Computed values

Cl6 Ga1 W1 (F-43m) by LDA → heat of formation -1.0 eV per atom